Simulation summary

amorphous InGaZnO4 of low density (5.53 g/cm³), O atom (of a hydroxyl; neighbours Ga at 1.91 Å (which has 4 O), Zn at 2.01 Å (4 O), In at 2.41 Å (6 O); H at 0.996 Å; 1.0 Å from the defect) at interstitial H (charge +1; as a hydroxyl; nearest metals Zn at 2.4 Å, Ga at 2.5 Å, Ga at 2.5 Å, In at 2.6 Å and In at 3.0 Å)
functional: HSE06 ΔSCF on r2SCAN geometries
remark: a learned potential made the glass; without the cell's charged background, about 0.2 eV higher per unit of positive charge
core-level O 1s binding-energy shift (relative to its element's mean in the defect-free film): 1.87 eV